MoCrW (P-4m2) by PBEsol -> formation energy per atom 0.30 eV per atom
ordered Pd2CuIn0.5Ga0.5 (#139) by AM05 -> calculated energy band gap 0.00 eV
distrontium iridium tetroxide (#123) by PBEsol -> formation energy per atom -1.96 eV per atom
CsAs4N3O6 (#191) by r²SCAN+rVV10 -> hole eff. mass (directional harmonic avg.) 2.260 m_0, median photon energy hν for optical transitions 7.936 eV
PuCoC2 (#38) by r2SCAN (remark: doubtful) -> lowest ω_opt(Γ) (< 0 if imaginary) 155.3 cm-1
AgCu2In5 (#8), -2.4% equibiaxial strain in (001), other strain components zero by HSE06 -> calculated energy band gap 0.00 eV
2H-gallium monosulfide, +1.5% uniaxial deformation along [11-20] by MS1 -> CBM effective mass 0.49 m_0
C2H7ClN4O5 (#14), at 6 GPa by r²SCAN+D3(BJ) -> calculated min. direct gap 5.331 eV
TaRh (#221) by r2SCAN -> mass density 14.70 g/cm3, average distance from each atom to its closest neighbor 2.752 Å, a 3.177 Å, Ta-site bond length averaged over the 8 nearest neighbours 2.752 Å
ZnSbAs (#156), with the lattice vectors of HgSbAs by PBEsol -> density of states within about 0.2 eV of the Fermi energy 0.393 states/eV per atom
ZrTi2PtSi4 (#6), +1.6% equibiaxial strain in (001), other strain components zero by PBEsol -> density of states within about 0.2 eV of the Fermi energy 0.590 states/eV per atom, elastic strain energy 8.068 meV per atom, mean in-plane stress σ_∥ (positive = tensile) 5.246 GPa
Sc4Sb2PS (#123), with the lattice vectors of Sc4Sb2PSe by optB88-vdW -> density of states within about 0.2 eV of the Fermi energy 0.305 states/eV per atom
Nb8Mn (#69), at 4 GPa by HSE06 -> density of states within about 0.2 eV of the Fermi energy 0.906 states/eV per atom
C3H3BrO2 (Cmc21), at 1 GPa by rVV10 -> CBM effective mass 2.79 m_0
Cs3BiBr6 (Fm-3m) by LDA -> calculated min. direct gap 3.239 eV
Mn6CN2 (#162) by PET-OMat-S (machine-learned potential) -> B_0 134 GPa